Computed values

Compound & Symmetry & Case & Method & Result \\
\hline
LaYAuCuO4 & P-6m2 & Mn substituting for Cu, 1 in 6 & GGA-PBEsol & a 3.690 Å; cell length c 23.12 Å; average bond length at the dopant site (2 nearest neighbors) 1.821 Å; lattice volume change on a per-atom basis 0.256 % \\
hexagonal ordered Mo$_{0.5}$W$_{0.5}$S$_{2}$ & No. 187 & Sc dopant on a Mo site (ScMo), 25% Sc doping, -0.5% biaxial strain in the (0001) plane & PBE+D3(BJ) & a 3.136 Å; cell length c 12.06 Å; average bond length at the dopant site (6 nearest neighbors) 2.455 Å; lattice volume change on a per-atom basis -0.649 % \\